Computed values

Calculations on Sr$_{4}$Nb$_{3}$SbO$_{14}$ (Cm) with LAK (remark: doubtful: it includes the strain energy of another functional's geometry) yield an energy of mixing from Sr2Nb2O7 and Sr2Sb2O7 in the Cmc21 structure of -4.550 meV/atom.

With LDA, we obtain for Sr4NbSb3O14 (Cm) (remark: doubtful: it includes the strain energy of another functional's geometry) an energy of mixing from Sr2Nb2O7 and Sr2Sb2O7 in the Cmc21 structure of -8.429 meV/atom.